Computed values

## MoTeO$_6$ (#14)
r²SCAN+U results
D$_{calc}$: 5.50 g/cm³
energy above the convex hull of competing phases: 24 meV/atom

## Bi$_{12}$Se$_{19}$ (#11)
r²SCAN+rVV10 results
theoretical band gap: 0.0 eV

## Zn$_3$Pt$_4$Ge$_4$ (#166)
r²SCAN results
V/N: 17 Å3/atom

## Sr$_3$B$_2$O$_6$ (#15), spin polarisation off
r²SCAN results
D$_{calc}$: 4.22 g/cm³
cohesion energy: 6.26 eV/atom